Computed values

Compound  Symmetry  System  Method  Result
Co₃Pt  P-6m2  -  r2SCAN+rVV10  electronic density of states near the Fermi level (within about 0.2 eV) 0.750 states/eV per atom; mean Fermi velocity ⟨vF⟩ 3.768 10⁵ m/s; spin polarisation of the electronic states near the Fermi level -60.83 %; maximum local spin moment 1.949 Bohr magnetons
Pd2AuTe6  P-31m  +1.2% biaxial strain in the (0001) plane  r2SCAN-L  electronic density of states near the Fermi level (within about 0.2 eV) 0.540 states/eV per atom
NbRu₃  I4/mmm  uniaxial strain ε = -3.6% along [001]  r2SCAN  electronic density of states near the Fermi level (within about 0.2 eV) 1.050 states/eV per atom; mean Fermi velocity ⟨vF⟩ 4.516 10⁵ m/s; E(ε) − E(0) 15.43 meV/atom; axial stress under uniaxial loading (tensile positive) -8.647 GPa
Pd3Cd  Pm-3m  on the lattice of Pd3In  LAK  electronic density of states near the Fermi level (within about 0.2 eV) 0.957 states/eV per atom
WMo  Cmm2  (001) biaxial strain, ε∥ = +3%, ε⊥ = 0  r2SCAN+rVV10  electronic density of states near the Fermi level (within about 0.2 eV) 0.505 states/eV per atom
CdZn2STe2  C222  +2% biaxial strain in the (001) plane, other dimensions held  PBEsol  electronic density of states near the Fermi level (within about 0.2 eV) 0.025 states/eV per atom; E(ε) − E(0) 7.132 meV/atom; ⟨σ∥⟩ (tension positive) 2.278 GPa
Ti₅Se₄  I4/m  under an applied pressure of 2.5 GPa  r2SCAN  electronic density of states near the Fermi level (within about 0.2 eV) 0.686 states/eV per atom
TaPt₈  I4/mmm  -  PBEsol  electronic density of states near the Fermi level (within about 0.2 eV) 0.857 states/eV per atom
W₃Ru₂  R-3m  -  LAK  electronic density of states near the Fermi level (within about 0.2 eV) 0.643 states/eV per atom
ScYAsSb  R3m  -  OFR2  electronic density of states near the Fermi level (within about 0.2 eV) 0.148 states/eV per atom
Hf₄MoN₄  I4/m  -  PBEsol  electronic density of states near the Fermi level (within about 0.2 eV) 0.213 states/eV per atom; G_VRH 156.8 GPa; Young's modulus (Voigt–Reuss–Hill average) 391.9 GPa; stiffness matrix element C11 494.9 GPa; stiffness matrix element C12 196.3 GPa; stiffness matrix element C13 96.35 GPa
Ir₃Co₄Rh  P4mm  -  optB88-vdW  electronic density of states near the Fermi level (within about 0.2 eV) 1.394 states/eV per atom; spin polarisation of the electronic states near the Fermi level -19.01 %; maximum local spin moment 1.661 Bohr magnetons